Task: estimate the r2SCAN+rVV10 result for CsAgTe [P-1] (no spin).
Answer: calculated band gap 1.57 eV

Q: What does r²SCAN give for ScIrAl4GeSi [R3m]?
A: The calculated band gap is 0.00 eV.